We ran SevenNet-0 (machine-learned potential) on Pb3Zr2O7 (space group I4/mmm) (remark: without LO-TO splitting) and found that its highest phonon wavenumber at q = 0 (without LO–TO splitting) is 681 cm-1.